First-principles data

compound	symmetry	functional	theoretical density [g/cm³]	energy relative to competing phases [meV per atom]	atomization energy per atom [eV per atom]	density of states at the Fermi energy [per eV per atom]
W17O47	No. 10	r2SCAN	7.49	-2	6.51	0.17